{"formula": "cubic VPd₁₂", "sg": "Im-3, No. 204", "xc": "r2SCAN+SOC", "electronic density of states near the Fermi level (within about 0.4 eV) [states/eV per atom]": 1.189}
{"formula": "monoclinic CaNi₄Al₈", "sg": "C2/m, No. 12", "case": "neutral Ca on the Ni site, 26-atom cell", "xc": "r2SCAN", "electronic density of states near the Fermi level (within about 0.4 eV) [states/eV per atom]": 0.316}
{"formula": "orthorhombic PtPdAg₁₄", "sg": "Amm2, No. 38", "case": "neutral Pt on the Ag site (site 2 of 7), 32-atom cell", "xc": "PBEsol", "electronic density of states near the Fermi level (within about 0.4 eV) [states/eV per atom]": 0.316}
{"formula": "cubic MgHfNi₄", "sg": "F-43m, No. 216", "case": "neutral Mg vacancy, 24-atom cell", "xc": "r2SCAN", "electronic density of states near the Fermi level (within about 0.4 eV) [states/eV per atom]": 0.747}
{"formula": "Y2AsSb", "sg": "R-3m", "xc": "r2SCAN", "electronic density of states near the Fermi level (within about 0.4 eV) [states/eV per atom]": 0.121}
{"formula": "trigonal TiMo₃C₂N₂", "sg": "P3m1, No. 156", "xc": "BEEF-vdW", "electronic density of states near the Fermi level (within about 0.4 eV) [states/eV per atom]": 0.381, "electron spin polarization in an energy window around EF [%]": -3.55, "largest local magnetic moment (spin contribution) [Bohr magnetons]": 0.502}
{"formula": "orthorhombic Sr₂AuZn₄Ge₃", "sg": "C222, No. 21", "xc": "HSE06", "electronic density of states near the Fermi level (within about 0.4 eV) [states/eV per atom]": 0.245}
{"formula": "Ag4Al7", "sg": "P1", "case": "Zn substituting for Ag (site 2 of 4), 1 in 12", "xc": "r2SCAN+SOC", "electronic density of states near the Fermi level (within about 0.4 eV) [states/eV per atom]": 0.281}
{"formula": "tetragonal YFe₂BSi", "sg": "I4mm, No. 107", "case": "neutral B vacancy, 25-atom cell", "xc": "HSE06", "electronic density of states near the Fermi level (within about 0.4 eV) [states/eV per atom]": 0.367, "electron spin polarization in an energy window around EF [%]": -11.53, "net μ_spin per cell [Bohr magnetons]": 27.23, "largest local magnetic moment (spin contribution) [Bohr magnetons]": 2.973}
{"formula": "monoclinic PdAu₃In", "sg": "C2/c, No. 15", "case": "In-site Hg, 1 in 6", "xc": "r2SCAN+SOC", "electronic density of states near the Fermi level (within about 0.4 eV) [states/eV per atom]": 0.293}
{"formula": "V2Pd", "sg": "Fd-3m", "case": "Cd substituting for Pd, 1 in 8", "xc": "HISS", "electronic density of states near the Fermi level (within about 0.4 eV) [states/eV per atom]": 0.559}
{"formula": "tetragonal CaPtIn₅", "sg": "P4/mmm, No. 123", "xc": "SG4", "electronic density of states near the Fermi level (within about 0.4 eV) [states/eV per atom]": 0.354}
{"formula": "monoclinic LaZnAl", "sg": "C2/m, No. 12", "xc": "HSE06", "electronic density of states near the Fermi level (within about 0.4 eV) [states/eV per atom]": 0.420, "isotropic shear modulus μ (Hill approximation) [GPa]": 42.90, "Hill-averaged Young's modulus [GPa]": 102.7, "isotropic Poisson ratio (VRH)": 0.197, "aggregate compressional wave velocity VP [km s⁻¹]": 4.558, "isotropic aggregate VS [km s⁻¹]": 2.800}
{"formula": "tetragonal MgPt₆Sn", "sg": "P4/mmm, No. 123", "case": "neutral Pt on the Sn site, 32-atom cell", "xc": "r2SCAN", "electronic density of states near the Fermi level (within about 0.4 eV) [states/eV per atom]": 0.771}
{"formula": "tetragonal TiV₅Sn₂", "sg": "P-4m2, No. 115", "xc": "r2SCAN", "electronic density of states near the Fermi level (within about 0.4 eV) [states/eV per atom]": 1.303}
{"formula": "Mg3Pd4Al2", "sg": "P-3m1", "case": "neutral Al-on-Pd antisite (8-fold site), 36-atom cell", "xc": "TM", "electronic density of states near the Fermi level (within about 0.4 eV) [states/eV per atom]": 0.331}
{"formula": "tetragonal Y₄Ni₃Bi₈", "sg": "P-4m2, No. 115", "xc": "MS-PBEl", "electronic density of states near the Fermi level (within about 0.4 eV) [states/eV per atom]": 0.544}
{"formula": "Hf2Nb2C3", "sg": "P-1", "case": "neutral Hf interstitial, 35-atom cell", "xc": "PBEsol", "electronic density of states near the Fermi level (within about 0.4 eV) [states/eV per atom]": 0.349}
{"formula": "Ti8C5", "sg": "R-3m", "xc": "HSE06", "electronic density of states near the Fermi level (within about 0.4 eV) [states/eV per atom]": 0.339}
{"formula": "filled skutterudite NdFe₄P₁₂", "case": "neutral interstitial C atom, 34-atom cell", "xc": "PBEsol", "electronic density of states near the Fermi level (within about 0.4 eV) [states/eV per atom]": 0.339, "electron spin polarization in an energy window around EF [%]": 81.03, "net μ_spin per cell [Bohr magnetons]": 6.006, "largest local magnetic moment (spin contribution) [Bohr magnetons]": 2.938}
{"formula": "rhombohedral Mg₆Ga₅N", "sg": "R-3c, No. 167", "case": "neutral Ga vacancy (10-fold site), 24-atom cell", "xc": "PBEsol", "electronic density of states near the Fermi level (within about 0.4 eV) [states/eV per atom]": 0.241}
{"formula": "tetragonal Fe₄AlSi₃", "sg": "P4/mmm, No. 123", "case": "neutral Si vacancy (site 2 of 3), 32-atom cell", "xc": "r2SCAN+rVV10", "electronic density of states near the Fermi level (within about 0.4 eV) [states/eV per atom]": 0.764}
{"formula": "monoclinic Ti₄Mo₂Si₅", "sg": "C2/c, No. 15", "case": "Si-site As (next to 4 Mo, 2 Si and 4 Ti), 1 in 20", "xc": "PBEsol", "electronic density of states near the Fermi level (within about 0.4 eV) [states/eV per atom]": 0.517}
{"formula": "D022 NbAl₃", "xc": "r2SCAN", "electronic density of states near the Fermi level (within about 0.4 eV) [states/eV per atom]": 0.161}
{"formula": "hexagonal IrB", "sg": "P6₃/mmc, No. 194", "xc": "TASK", "electronic density of states near the Fermi level (within about 0.4 eV) [states/eV per atom]": 0.126}
{"formula": "orthorhombic TaNb₂WS₈", "sg": "Imm2, No. 44", "xc": "rev-vdW-DF2", "electronic density of states near the Fermi level (within about 0.4 eV) [states/eV per atom]": 0.573}
{"formula": "tetragonal HfCo₂Ga", "sg": "P4/mmm, No. 123", "xc": "vdW-DF3-opt2", "remark": "doubtful: the average over energy may be far from the value at the Fermi level itself, and can even change the other way", "electronic density of states near the Fermi level (within about 0.4 eV) [states/eV per atom]": 0.735}
{"formula": "trigonal Co₇Pd₄Ni₃", "sg": "P3m1, No. 156", "case": "Pd-site Pt (site 4 of 4), 25% Pt", "xc": "HSE06", "electronic density of states near the Fermi level (within about 0.4 eV) [states/eV per atom]": 0.332, "electron spin polarization in an energy window around EF [%]": -24.48, "net μ_spin per cell [Bohr magnetons]": 17.96, "largest local magnetic moment (spin contribution) [Bohr magnetons]": 2.316}
{"formula": "tetragonal Hf₂Si", "sg": "I4/mcm, No. 140", "case": "Hf-site Ag, 1 in 16", "xc": "OFR2", "electronic density of states near the Fermi level (within about 0.4 eV) [states/eV per atom]": 0.570}
{"formula": "perovskite LaNiO₃", "sg": "R-3c, No. 167", "xc": "optPBE-vdW", "electronic density of states near the Fermi level (within about 0.4 eV) [states/eV per atom]": 0.351}
{"formula": "monoclinic TaNb₂MoS₈", "sg": "Cm, No. 8", "case": "neutral Ta on the Nb site (site 2 of 2), 24-atom cell", "xc": "r2SCAN+D3(BJ)", "electronic density of states near the Fermi level (within about 0.4 eV) [states/eV per atom]": 0.525}
{"formula": "tetragonal Zr₃Pd₂Zn", "sg": "P4mm, No. 99", "case": "neutral Pd vacancy (13-fold site), 24-atom cell", "xc": "HSE06", "electronic density of states near the Fermi level (within about 0.4 eV) [states/eV per atom]": 0.631}